InBi (indium monobismuthide) (P4/nmm, tetragonal), dilute Mg impurity by r2SCAN+rVV10 (remark: it replaces In; with a chemical potential of -0.05 eV for the replaced atom) -> heat of solution from its element -0.13 eV
InGaZnO₄ (indium gallium zinc oxide) (P2/m, monoclinic), (Hf_In–Va_O) defect complex, alloy with ordered site occupancy by HSE06 -> metastable transition level above valence band (+3/+2) 2.69 eV, metastable transition level below conduction band (+3/+2) 0.29 eV, metastable transition level above valence band (+2/+1) 2.25 eV, metastable transition level below conduction band (+2/+1) 0.73 eV
HfZrO₄ (hafnium zirconate) (Pc, monoclinic), (Y_Zr–Va_O) defect complex, alloy with ordered site occupancy by HSE06 -> binding energy (positive if they attract) (Fermi level at mid-gap) 0.64 eV, binding energy (positive if they attract) (Fermi level at the conduction band's bottom) -0.23 eV, binding energy (positive if they attract) (between neutral defects) 3.77 eV
Sb₂Te₃ (diantimony tritelluride) (C2/m, monoclinic), (201̄)-oriented surface, Te termination above Sb, from the bulk band edges by r2SCAN+rVV10 -> electron affinity 4.27 eV
Ag3 Cr1 F7 (Cm, monoclinic) by r2SCAN -> nearest neighbours (Cr–F) 1.86 Å, nearest neighbours (Ag–F) 2.14 Å
As4 Cu6 Hg3 S12 (R3, rhombohedral), Se_As center, 9b lattice site, (x, y, z) = (0.17, 0.12, 0.99), growth limit where this defect forms most easily by r2SCAN with HSE06 band edges (remark: further charges may be stable) -> formation energy with Fermi level in mid gap 1.73 eV
Ba2 Cd2 Cu2 S5 (C2/m, monoclinic), (001)-oriented surface, half a layer of S termination above S and Ba by r2SCAN -> surface energy 0.57 J/m²
luzonite-type InGa₃P₄ (P4̄3m, cubic), Mg_Ga center by r2SCAN with HSE06 band edges -> transition level above valence band (0/-1) 0.06 eV, transition level below conduction band (0/-1) 1.99 eV